## ZrNb₃Ti₄Ge₄ (Amm2, no. 38)
PBEsol results
bulk modulus: 160 GPa

## Cs₅HBr₄ (C2/m, no. 12)
SevenNet-l3i5 (machine-learned potential) results
bulk modulus: 11 GPa

## HgMgS₂ (P3m1, no. 156)
LDA results
bulk modulus: 63 GPa

## HfNb₂Mo₃ (Cmmm, no. 65)
PBEsol results
bulk modulus: 207 GPa

## Al₅P₄Sb (I4̄m2, no. 119)
PET-OMAD-S (machine-learned potential) results
bulk modulus: 75 GPa

## Be3Mg2CdSe6 (C2)
PBEsol results
bulk modulus: 62 GPa

## In₃AlS₆ (R3, no. 146)
MACE-MPA-0 (machine-learned potential) results
bulk modulus: 78 GPa

## Ba₄Pb₂BiAsSb₂ (Pm, no. 6)
PET-MAD-S 1.6 (machine-learned potential) results
bulk modulus: 26 GPa